First-principles data

formula, symmetry, system, method, remark, result
magnesium nickel oxide MgNiO3, R-3, "(0001) surface plane, 13.5 Å thin film", r²SCAN+rVV10, -, surface energy 1.2 J/m2
KAuC2, P4/mmm, "neutral C-on-Au antisite, 32-atom cell", rMS-RPBEl, -, net spin moment of the cell 1 μB; largest spin moment on one atom 0.251 μB
potassium manganese hydride K2MnH6, Fm-3m, -, vdW-DF-cx+SOC, doubtful, mean electron effective mass 3.28 m_e
chromium nickel boride Cr2NiB2, P4/mbm, "Cr_Ni^{×}, 40-atom simulation cell", DFT-HSE06, -, density of states within about 0.4 eV of the Fermi level 0.434 states/eV per atom